Simulation summary

Calculations on a top Pb atom (originally bonded to 7 F) carrying 1 C2H5 (the surface has 1 F fewer) on β-PbF2 (111) surface (surface area of 1.35 nm² per cell) with r2SCAN+rVV10 yield a Bader charge of the Pb atom of 1.21 e, a total Bader charge of the ligands of -0.36 e, an outward displacement of the Pb atom of -0.48 Å, a length of the Pb atom's shortest bond to the surface of 2.40 Å and a number of the Pb atom's remaining bonds to the surface of 4.